Computed values

CaBiAlO4 (C2/m) by r2SCAN => conduction-band effective mass 0.58 m₀